Simulation summary

Q: What does DFT (r2SCAN) give for Bi2 O8 W1 Y1 (space group Cmmm, no. 65)?
A: The plasma frequency is 1.67 eV, the rms Fermi velocity is 2.33 ×10⁵ m/s, the resistivity times mean free path is 43.3 ×10⁻¹⁶ Ω m², the lowest plasma frequency is 1.46 eV, the highest plasma frequency is 1.94 eV and the resistivity times mean free path along best axis is 34.9 ×10⁻¹⁶ Ω m².

Task: estimate the DFT (r2SCAN) result for Ti5As3N (space group P63/mcm).
Answer: electrons per atom (filled shells, N 2p) 4.1 and band centre from the Fermi level (filled shells, N 2p) -5.10 eV

Q: What does DFT (r2SCAN) give for Cr2 Hf1 Se6 Tl3 (space group C2/m, no. 12)?
A: The volume is 25 Å³ per atom.

Q: What does DFT (r2SCAN) give for As1 Ge2 Ni9 (space group P4/mmm, no. 123)?
A: The colour CIELAB (L*) is 85, the colour CIELAB (a*) is 0.00, the colour CIELAB (b*) is 9 and the colour CIELAB (C*) is 9.

Task: estimate the DFT (r2SCAN) result for Ag1 Mn1 Zr6 (space group I4/mmm, no. 139).
Answer: largest spin moment within a sphere 3.50 μB

Q: What does DFT (r2SCAN) give for Co1 Mn1 Pt1 Ti1 (space group F-43m, no. 216)?
A: The absorption of a small sphere in water (400 to 700 nm) is 8.8 μm²/μm³ and the absorption of a small sphere in water (700 to 1350 nm) is 4.0 μm²/μm³.

Q: What does r2SCAN+rVV10 give for RbTlBr2 (space group P4/mmm)?
A: The nearest neighbours (Rb–Br) is 3.47 Å and the nearest neighbours (Tl–Br) is 3.47 Å.

Task: estimate the DFT (r2SCAN) result for S3 Sc1 Ti1 (space group C2/m, no. 12).
Answer: resistivity times mean free path along worst axis 200 ×10⁻¹⁶ Ω m²